First-principles data

* Cd3HgS4 (P-43m): DFT-HSE06 (remark: doubtful: it includes the strain energy of another functional's geometry) alloy formation enthalpy from the F-43m parent compounds HgS and CdS 0.393 meV per atom